Calculated properties

At the DFT-r2SCAN level, monoclinic SrP2 [P2_1/c] shows a centre of the most intense infrared absorption band of 164 cm-1, an integrated intensity of the strongest infrared absorption band of 172 km/mol, an infrared intensity sum of 601 km/mol and an ω_LO,max of 428 cm-1.
At the DFT-r2SCAN level, tetragonal LaYO2Te [I4mm] shows a centre of the most intense infrared absorption band of 327 cm-1, an integrated intensity of the strongest infrared absorption band of 2815 km/mol, an infrared intensity sum of 4455 km/mol and an ω_LO,max of 543 cm-1.
According to DFT-r2SCAN, CaHfS3 [Pnma] has a centre of the most intense infrared absorption band of 124 cm-1, an integrated intensity of the strongest infrared absorption band of 479 km/mol, an infrared intensity sum of 4250 km/mol and an ω_LO,max of 387 cm-1.
According to r²SCAN+U and HSE06, CoFeO(BO3) warwickite has a centre of the most intense infrared absorption band of 1150 cm-1, an integrated intensity of the strongest infrared absorption band of 1560 km/mol, an infrared intensity sum of 5985 km/mol and an ω_LO,max of 1429 cm-1.
At the r²SCAN+U and HSE06 level, monoclinic HfVO4 [P2/c] shows a centre of the most intense infrared absorption band of 619 cm-1, an integrated intensity of the strongest infrared absorption band of 1512 km/mol, an infrared intensity sum of 7648 km/mol and an ω_LO,max of 850 cm-1.
At the DFT-r2SCAN level, orthorhombic Ca2GeO4 [Pnma] shows a centre of the most intense infrared absorption band of 674 cm-1, an integrated intensity of the strongest infrared absorption band of 489 km/mol, an infrared intensity sum of 3910 km/mol and an ω_LO,max of 810 cm-1.
At the r²SCAN+U and HSE06 level, orthorhombic TbCrO3 [Pnma] shows a centre of the most intense infrared absorption band of 404 cm-1, an integrated intensity of the strongest infrared absorption band of 674 km/mol, an infrared intensity sum of 4426 km/mol and an ω_LO,max of 722 cm-1.
According to r²SCAN+rVV10 and r²SCAN, rhombohedral CaMgP2Se6 [R3] has a centre of the most intense infrared absorption band of 199 cm-1, an integrated intensity of the strongest infrared absorption band of 943 km/mol, an infrared intensity sum of 2142 km/mol and an ω_LO,max of 484 cm-1.
At the r²SCAN and PBEsol+U level, orthorhombic BiRuO4 [Cmcm] shows a centre of the most intense infrared absorption band of 219 cm-1, an integrated intensity of the strongest infrared absorption band of 4445 km/mol, an infrared intensity sum of 16726 km/mol and an ω_LO,max of 840 cm-1.
At the r²SCAN+rVV10 and r²SCAN level, hexagonal Na3Ca3AlSb4 [P6_3mc] shows a centre of the most intense infrared absorption band of 145 cm-1, an integrated intensity of the strongest infrared absorption band of 930 km/mol, an infrared intensity sum of 2687 km/mol and an ω_LO,max of 325 cm-1.
At the DFT-r2SCAN level, TeSeO4 [Cc] shows a centre of the most intense infrared absorption band of 561 cm-1, an integrated intensity of the strongest infrared absorption band of 1678 km/mol, an infrared intensity sum of 7077 km/mol and an ω_LO,max of 843 cm-1.
According to DFT-r2SCAN, orthorhombic Cu2ZnGeSe2S2 [Pmn2_1] has a centre of the most intense infrared absorption band of 263 cm-1, an integrated intensity of the strongest infrared absorption band of 198 km/mol, an infrared intensity sum of 1346 km/mol and an ω_LO,max of 374 cm-1.
At the r²SCAN+rVV10 and r²SCAN level, beta-GaSe shows a centre of the most intense infrared absorption band of 213 cm-1, an integrated intensity of the strongest infrared absorption band of 259 km/mol, an infrared intensity sum of 279 km/mol and an ω_LO,max of 252 cm-1.
According to r²SCAN+rVV10 and r²SCAN, MgCdSe2 [P-4m2] has a centre of the most intense infrared absorption band of 280 cm-1, an integrated intensity of the strongest infrared absorption band of 370 km/mol, an infrared intensity sum of 865 km/mol and an ω_LO,max of 323 cm-1.
According to r²SCAN+U and HSE06, FeTiTaO6 [P42nm] has a centre of the most intense infrared absorption band of 189 cm-1, an integrated intensity of the strongest infrared absorption band of 5378 km/mol, an infrared intensity sum of 16497 km/mol and an ω_LO,max of 816 cm-1.
At the r²SCAN+U and HSE06 level, monoclinic Sr2YWO6 [C2/m] shows a centre of the most intense infrared absorption band of 555 cm-1, an integrated intensity of the strongest infrared absorption band of 1752 km/mol, an infrared intensity sum of 10925 km/mol and an ω_LO,max of 749 cm-1.
According to DFT-r2SCAN, monoclinic Ba3In2(PO4)4 [P2_1/c] has a centre of the most intense infrared absorption band of 1012 cm-1, an integrated intensity of the strongest infrared absorption band of 3283 km/mol, an infrared intensity sum of 16764 km/mol and an ω_LO,max of 1131 cm-1.
At the r²SCAN+U and HSE06 level, triclinic Na4NiTeO6 [P-1] shows a centre of the most intense infrared absorption band of 401 cm-1, an integrated intensity of the strongest infrared absorption band of 864 km/mol, an infrared intensity sum of 4760 km/mol and an ω_LO,max of 700 cm-1.
According to r²SCAN+rVV10 and r²SCAN, Mg2In2SeS4 [P-3m1] has a centre of the most intense infrared absorption band of 246 cm-1, an integrated intensity of the strongest infrared absorption band of 1749 km/mol, an infrared intensity sum of 3188 km/mol and an ω_LO,max of 405 cm-1.
According to r²SCAN+rVV10 and r²SCAN, Ba5Ga4Se10 [Fmm2] has a centre of the most intense infrared absorption band of 233 cm-1, an integrated intensity of the strongest infrared absorption band of 460 km/mol, an infrared intensity sum of 3919 km/mol and an ω_LO,max of 317 cm-1.
At the r²SCAN+U and HSE06 level, rhombohedral Bi2NiGaO6 [R3] shows a centre of the most intense infrared absorption band of 297 cm-1, an integrated intensity of the strongest infrared absorption band of 2744 km/mol, an infrared intensity sum of 8852 km/mol and an ω_LO,max of 623 cm-1.
At the DFT-r2SCAN level, rhombohedral Mg3Ga2S6 [R3] shows a centre of the most intense infrared absorption band of 329 cm-1, an integrated intensity of the strongest infrared absorption band of 1002 km/mol, an infrared intensity sum of 4005 km/mol and an ω_LO,max of 441 cm-1.
According to r²SCAN+rVV10 and r²SCAN, trigonal MgZnSe2 [P3m1] has a centre of the most intense infrared absorption band of 299 cm-1, an integrated intensity of the strongest infrared absorption band of 344 km/mol, an infrared intensity sum of 921 km/mol and an ω_LO,max of 337 cm-1.
According to r²SCAN and HSE06, rhombohedral Ca3IrO6 [R-3] has a centre of the most intense infrared absorption band of 562 cm-1, an integrated intensity of the strongest infrared absorption band of 2549 km/mol, an infrared intensity sum of 9253 km/mol and an ω_LO,max of 722 cm-1.